crystal  case  functional  mean in-plane 2D stress (positive = tensile) [N/m]
Sn2CO2  sheet, +3% biaxial strain in its plane  DFT-PBEsol  3.027
Sb2Se2Te  atomically thin sheet, in-plane strain: +3%, biaxial  DFT (LDA)  2.434
Hf6S10TeSe  atomically thin sheet, in-plane strain: +3%, biaxial  DFT-PBE  2.400
BiSbS3  atomically thin sheet, in-plane strain: +0.8%, biaxial  optB88-vdW  0.767